RPBE predicts that Ta5/Ti(0001) (prior to any reaction with the substrate) (remark: the same calculation in r2SCAN+rVV10 missed its lab check; the slab's magnetism may be an artefact) has an energy of the heaped or upright form less the flat-lying form of 1.25 eV.

GGA-PBEsol predicts that manganese cluster (n = 3) on a bare monoclinic-phase HfO2(-111) substrate (prior to any reaction with the substrate) (remark: the same calculation in r2SCAN+rVV10 missed its lab check) has an energy of the heaped or upright form less the flat-lying form of 0.53 eV.

GGA-PBEsol predicts that a 5-atom Ti cluster on bare MgO(100) (unreacted with the surface) (remark: the same calculation in r2SCAN+rVV10 missed its lab check) has an energy of the heaped or upright form less the flat-lying form of -1.32 eV.

r2SCAN+rVV10 gives In5/Al(111) (prior to any reaction with the substrate) (remark: this method missed its lab check) an energy of the heaped or upright form less the flat-lying form of 0.42 eV.

rev-vdW-DF2 predicts that a 2-atom Cu cluster on Si(100)-(2×1), with one H on each dimer atom (unreacted with the surface) (remark: the same calculation in r2SCAN+rVV10 missed its lab check; an atom lies within the surface) has an energy of the heaped or upright form less the flat-lying form of 0.33 eV.

rev-vdW-DF2 gives Ag_5 cluster on 1L-WSe2 (prior to any reaction with the substrate) (remark: the same calculation in r2SCAN+rVV10 missed its lab check; the flat form isn't level) an energy of the heaped or upright form less the flat-lying form of 0.04 eV.

r2SCAN+rVV10 gives a 4-atom copper cluster supported on bare β-Mo2N(001) (prior to any reaction with the substrate) (remark: this method missed its lab check; the slab's magnetism may be an artefact; the heaped form may be barely stable, or a saddle) an energy of the heaped or upright form less the flat-lying form of 1.59 eV.

HSE06+D3(BJ)//r2SCAN+rVV10 gives the GaN(10-10)-supported Co_6 cluster (bare support) (prior to any reaction with the substrate) (remark: the same calculation in r2SCAN+rVV10 missed its lab check; the program warned about an electronic state; the flat form isn't level) an energy of the heaped or upright form less the flat-lying form of -0.22 eV.

RPBE predicts that the TaC(100)-supported W_6 cluster (bare support) (prior to any reaction with the substrate) (remark: the same calculation in r2SCAN+rVV10 missed its lab check; a larger cell may hold a lower, longer shape) has an energy of the heaped or upright form less the flat-lying form of 0.40 eV.

r2SCAN+rVV10 gives the α-Al2O3(0001)-supported Ni_6 cluster (bare support) (prior to any reaction with the substrate) (remark: this method missed its lab check; the flat form isn't level) an energy of the heaped or upright form less the flat-lying form of 0.71 eV.

HSE06+D3(BJ)//r2SCAN+rVV10 predicts that Nb_6 cluster on 1L-MoS2 (prior to any reaction with the substrate) (remark: the same calculation in r2SCAN+rVV10 missed its lab check) has an energy of the heaped or upright form less the flat-lying form of -2.07 eV.

rev-vdW-DF2 gives Ag_6 adsorbed on F-covered α-cristobalite SiO2(101) (4.9 F/nm²) (prior to any reaction with the substrate) (remark: the same calculation in r2SCAN+rVV10 missed its lab check) an energy of the heaped or upright form less the flat-lying form of 0.20 eV.

rev-vdW-DF2 gives the AlN(10-10)-supported Cu_4 cluster (bare support) (prior to any reaction with the substrate) (remark: the same calculation in r2SCAN+rVV10 missed its lab check; the flat form isn't level) an energy of the heaped or upright form less the flat-lying form of 0.39 eV.

RPBE predicts that a 4-atom Ta cluster on bare θ-TaN(0001), ending in Ta (unreacted with the surface) (remark: the same calculation in r2SCAN+rVV10 missed its lab check) has an energy of the heaped or upright form less the flat-lying form of 1.44 eV.

GGA-PBEsol predicts that the TiC(100)-supported Au_6 cluster (bare support) (prior to any reaction with the substrate) (remark: the same calculation in r2SCAN+rVV10 missed its lab check) has an energy of the heaped or upright form less the flat-lying form of -0.64 eV.

rev-vdW-DF2 gives a cluster of 4 Ti atoms on a single layer of 1T-HfS2 (prior to any reaction with the substrate) (remark: the same calculation in r2SCAN+rVV10 missed its lab check) an energy of the heaped or upright form less the flat-lying form of -0.11 eV.